First-principles data

crystal & space group & case & theory & computed band-gap energy [eV] & lab value \\
\hline
hexagonal GeSb₄Te₇ & P3̄m1, trigonal & under uniaxial strain of -0.75% in the [112̄0] direction & HSE & 0.54 & GeSb4Te7 (amorphous): optical gap 0.5 eV (film, optical transmission) \\
BSe & Fmm2, orthorhombic & - & DD-r2SCANH & 2.97 & - \\
Cs₂AgBiCl₆ double perovskite & - & ε_biax = -0.8% in the (001) plane & PBE0 & 3.48 & unstrained Cs2AgBiCl6 (elpasolite (double perovskite), Fm-3m): band gap 2.77 eV (powder, indirect) \\
Mo₂H & C2/m, monoclinic & - & HSEsol & 0.00 & - \\
Si₃C & Imm2, orthorhombic & - & HSE & 0.00 & - \\
LaCuSnS₃ & Ama2, orthorhombic & - & GGA-PBEsol & 1.25 & - \\
Rh7Al & Fm-3m & - & optB86b-vdW & 0.00 & - \\
CaAl3Ge & Cm & - & vdW-DF-cx & 0.00 & - \\
KAlS₂ & I4̄2d, tetragonal & keeping the KAlSe₂ lattice & HSE & 4.10 & - \\
alpha-GaTe & - & under uniaxial strain of +3% in the [010] direction & WC & 0.68 & unstrained GaTe (monoclinic, C2/m): band gap 1.7 eV \\
Pb₇Si₃ & R3m, rhombohedral & - & HSE & 0.00 & - \\
Na₂ClI & I4̄2d, tetragonal & - & LDA & 3.37 & - \\